gas-phase dissociative ionization e⁻ + InBr3(py) → InBr2(py) + Br⁺ + 2 e⁻, py: pyridine; r2SCAN-D4//ωB97X-D3(BJ) (remark: not checked against measurements); thermochemical threshold energy at 0 K 15.25 eV